Computed values

When Mn3FeCo4 (space group R-3m) is calculated with r2SCAN meta-GGA, the v$_{F}$ (rms) is 2.58 10⁵ m/s, the intraband plasma frequency for a-axis polarisation is 3.14 eV, the ħω_p,b is 3.14 eV and the ħω_p,c is 3.10 eV.
We ran r2SCAN meta-GGA on the (151) surface of CuBe2P2N5 (space group C2221) (remark: may be polar) and found that its surface energy is 1.9 J/m^2.
We ran HSE06+D3 on SiS$_{2}$ (space group P4$_{2}$/nmc) and found that its computed smallest valence-to-conduction band separation at the same k-point is 2.89 eV, its density is 2.55 g/cc and its energy above the lowest-energy combination of other phases is 45 meV atom⁻¹. In the lab, SiS2 (orthorhombic, Ibam) shows a density of 2.04 g/cm³.
We ran r2SCAN+U+rVV10 on VBO4 (space group I-4) and found that its magnetic moment per atom is 0.0 μ_B/atom.
When a dilute P solute in MnP-type PdGe (space group Pnma) is calculated with r2SCAN meta-GGA, the solution energy of P is 0.17 eV, the heat of solution of phosphorus at its solubility limit is 0.55 eV and the volume change per P solute atom is -1.8 Å³.
We ran r2SCAN+U on rock-salt MnO (space group Fm-3m) and found that its overpotential for the oxygen evolution reaction (OER) is 0.79 V, its ΔG(OH* → O*) is 2.02 eV and its Gibbs free energy of OH adsorption is 0.83 eV.
We ran DD-RSH-CAM with spin-orbit coupling on Lu$_{2}$Sc$_{2}$O$_{4}$(OH)$_{2}$Se (space group R-3m) and found that its computed band gap is 2.9 eV.
When Nb2WMoO11 (space group P21/m) is calculated with r2SCAN+rVV10, the magnetic moment per atom is 0.0 μ_B/atom.
When CsSc4Se4S2 (space group P2/m) is calculated with r2SCAN meta-GGA, the density is 3.90 g/cc, the energy above the lowest-energy combination of other phases is 38 meV atom⁻¹, the cohesive energy per atom is 4.97 eV atom⁻¹ and the total DOS at the Fermi energy is 0.28 per eV per atom.
When Ti$_{3}$W$_{2}$B$_{4}$C$_{4}$ (space group R-3m) is calculated with DFT (PBEsol), the magnetic moment per atom is 0.0 μ_B/atom.
We ran r2SCAN meta-GGA on Mg2NiPt (space group Fm-3m) (remark: the magnetic order is undecided) and found that its maximum magnetic moment on an individual atom is 0.56 Bohr magnetons, its magnetisation μ$_{0M}$ is 0.00 T, its magnitude of the spin polarisation of the Fermi-level density of states is 0.00 % and its energy of the lowest non-ferromagnetic order relative to the ferromagnetic state is -1 meV per magnetic atom.
When Ti$_{2}$Co$_{3}$Si (space group P6$_{3}$/mmc) is calculated with DFT (PBEsol), the computed band gap is 0.0 eV.
We ran r2SCAN meta-GGA on the Pt$_{3}$InSn$_{5}$ (20-1) surface (space group C2/m) and found that its surface energy is 0.7 J/m^2.
We ran r2SCAN meta-GGA on the Ca$_{3}$Hf$_{2}$O$_{7}$ (100) surface (space group Cmc2$_{1}$) and found that its valence band maximum below the vacuum level is 4.9 eV.
We ran r2SCAN meta-GGA on ZnH(OH) (space group Pnma) and found that its magnetic moment per atom is 0.0 μ_B/atom.
When ScAlW$_{3}$O$_{12}$ (space group P2$_{1}$3) is calculated with DFT (PBEsol), the volume is 18 Å³/atom.
When the (N$_{2}$O)(SO$_{2}$F$_{2}$)$_{3}$ (01-2) surface (space group P1) is calculated with r2SCAN+rVV10, the surface energy is 0.1 J/m^2.
When Lu4Hf6Ga2N5 (space group C2/m) is calculated with DFT (PBEsol), the computed band gap is 0.0 eV.
When the (001) surface of K2La2Ti3O10 (space group I4/mmm) is calculated with r2SCAN+U+rVV10, the valence band maximum below the vacuum level is 4.3 eV.
We ran r2SCAN+rVV10 on NaLiMg$_{4}$GaAlTe$_{8}$ (space group P-42m) and found that its volume is 33 Å³/atom.
We ran r2SCAN+U+rVV10 on Cu$_{6}$TaO$_{8}$Cl (space group Fm-3m) and found that its maximum magnetic moment on an individual atom is 0.66 Bohr magnetons, its magnetisation μ$_{0M}$ is 0.00 T and its energy of the lowest non-ferromagnetic order relative to the ferromagnetic state is -34 meV per magnetic atom.
We ran r2SCAN meta-GGA on the Tl$_{2}$ThTe$_{3}$ (131) surface (space group C2/m) and found that its surface energy is 0.3 J/m^2.
When Ba$_{2}$BiRhO$_{5}$ (space group Cmcm) is calculated with HSE06 hybrid DFT, the computed smallest valence-to-conduction band separation at the same k-point is 1.43 eV and the computed band gap including spin-orbit coupling is 1.22 eV.
We ran r2SCAN meta-GGA on the Ti$_{2}$Fe$_{4}$SnSi (210) surface (space group P4/mmm) (remark: may be polar) and found that its surface energy is 2.3 J/m^2.